Task: estimate the mBEEF result for an Y substitutional on Rh (YRh) in A15 Cr3Rh (25% Y).
Answer: density of electronic states g(E) within roughly 0.4 eV on either side of the Fermi level 1.075 states/eV per atom

Q: What does r2SCAN give for SrPd3P in C2/m?
A: The density of electronic states g(E) within roughly 0.4 eV on either side of the Fermi level is 0.402 states/eV per atom.